First-principles data

We ran r2SCAN on Se on C's site in 4H-SiC (space group P63mc) (4H polytype, hexagonal (h) C site, neutral) and found that its shortest Se–Si distance around Se (×3) is 2.24 Å, its Se–Si stretching force constant for the 3 nearest Si neighbors is 11.0 eV/Å², its Se–Si distance (4th nearest Si atom) is 2.47 Å and its spring constant along the line from selenium to the 4th closest silicon atom is 3.0 eV/Å².